First-principles data

compound & case & method & remark & result \\
\hline
slab model of the orthorhombic Pca21 HfO₂ (101) surface (free-standing, 8 cation layers) & polar axis along c, under -1.5% biaxial strain, 1 OH⁻ adsorbed on the positive surface and 1 H⁺ on the negative surface per 35 Å² cell & r2SCAN+rVV10 & not checked against measurements; sensitive to the arrangement of H; the k-mesh can miss a band edge & bulk-based EA of the positively polarized surface 1.44 eV; depth of the bulk conduction band minimum below the vacuum level of the negative polar face 1.32 eV \\
t-ZrO₂ (001) slab in vacuum (P42/nmc, 6 cation layers) & Miller indices refer to a 3.6 × 3.6 × 5.2 Å cell, 1×2 supercell, clean surfaces & r2SCAN+rVV10 & not checked against measurements; the k-mesh can miss a band edge & EA (bulk band edge, mean of both faces) 3.53 eV \\